Computed values

compound  space group  theory  lattice parameter a [Å]  experiment
tungsten  #229  r²SCAN  3.167  a = 3.16 Å (powder, Debye-Scherrer X-ray diffraction)